Simulation summary

| formula | space group | system | method | remark | n_H(295 K) from the magnitude of the mean Hall coefficient [×10²² cm⁻³] | 295 K Hall mobility per nm of MFP [cm²/Vs] |
|---|---|---|---|---|---|---|
| Rh₄La₃Ge₄ | Immm | r2SCAN-relaxed structure, a < b < c | LAK + Boltzmann transport with a constant mean free path | the same calculation in r2SCAN missed its lab check; so anisotropic that a polycrystal's value can lie far from the mean | 3.38 | 0.786 |
| Sn₅Li₂ | P4/mbm | cell and coordinates from the r²SCAN meta-GGA | r2SCAN + Boltzmann transport with a constant mean free path | this method missed its lab check; the bands' parts of the mean Hall coefficient nearly cancel, so unequal scattering could change even its sign | 42.8 | 0.140 |